Task: estimate the r2SCAN+SOC result for InVO4 [Cmcm].
Answer: computed minimum direct band gap 3.598 eV

Task: estimate the N12 result for triclinic MgPSb3Si2Zn [P1, triclinic].
Answer: volume per atom 26 A^3/atom